We ran VASP (PBE, full mesh) on 10 micron thick silicon with a doping level of 2E14/cm³ and containing Te-Ga centers and found that its energy of the first level with respect to the valence band maximum (VBM) is 0.878 eV, its trap depth E_c − E_t of the last level is 0.276 eV and its base-10 logarithm of the dark current density is -19.6 A/cm².
When the tellurium–aluminum defect in 3-micron-thick silicon with a doping level of 1.5e15/cm³ is calculated with VASP (PBE, full mesh), the energy of the first level with respect to the valence band maximum (VBM) is 0.866 eV, the trap depth E_c − E_t of the last level is 0.288 eV and the base-10 logarithm of the dark current density is -20.0 A/cm².